Calculated properties

## Fe-Rh-Pd compound FeRhPd in P4/nmm, #129, (110) face, 5.7 Å thick film
PBEsol results
magnetic moment: 1.23 μ_B/atom

## VPd2Zn in P4/mmm, (110) surface, 7.7 Å film
r2SCAN+D3(BJ) results
magnetic moment: 0.52 μ_B/atom

## Nb-Mn-Al compound Nb₄Mn₅Al in P4/mmm, #123, (110) face, 8.6 Å thick film
PBEsol results
magnetic moment: 0.42 μ_B/atom

## Nb5CrMn4 in P4/mmm, (110) surface, 6.4 Å film
HSE06 results
magnetic moment: 0.77 μ_B/atom

## double perovskite Ca₂FeOsO₆ in P2₁/c, #14
PBEsol+U results
magnetic moment: 0.71 μ_B/atom

## MnOF₂(010) surface in P2₁/c, #14, 7.4 Å thick film
r²SCAN results
magnetic moment: 1.00 μ_B/atom

## Mn-Pt-Cu compound MnPt₃Cu in Cmcm, #63, (001) face, 3.9 Å thick film
PBEsol results
remark: not the ground state
magnetic moment: 0.88 μ_B/atom

## strontium manganese nickel arsenide (SrMnNiAs₂) in I4̄m2, #119
r²SCAN results
magnetic moment: 0.61 μ_B/atom

## TiCo4Ge6 in I-42m, (100) surface, 9.1 Å film
HSE06 results
magnetic moment: 0.40 μ_B/atom

## Sr-Mg-Ir compound SrMg₂Ir₂, (100)-oriented film, roughly 11 angstroms thick, using the ordered phase's crystallographic axes, outermost iridium atoms replaced by ruthenium
HISS results
magnetic moment: 0.25 μ_B/atom

## Co-Pt compound Co₅Pt₂ in C2/m, #12
r²SCAN results
magnetic moment: 1.45 μ_B/atom

## Co-Ni-Pd compound Co₄Ni₃Pd in P6̄m2, #187
PBEsol results
magnetic moment: 1.12 μ_B/atom

## vanadium oxide (VO₂) in I4/m, #87, (100) face, 15.0 Å thick film
r²SCAN results
magnetic moment: 0.33 μ_B/atom

## Fe4PtNi in Pmmm, (110) surface, 6.2 Å film
HSE12s results
magnetic moment: 2.39 μ_B/atom

## Co-Pt-Ni compound Co₂Pt₂Ni₃ in P1̄, #2
PBEsol results
magnetic moment: 0.90 μ_B/atom

## francium manganese bromide (FrMnBr₃) in P6₃/mmc, #194, (101̄0) face, 6.6 Å thick film
PBEsol results
remark: not the ground state
magnetic moment: 1.00 μ_B/atom